DFT results

| Compound | Symmetry | System | Method | Formation energy [eV per atom] |
|---|---|---|---|---|
| Ti2SiGe | P21/c | 2 + 2 superlattice | PBEsol | -0.75 |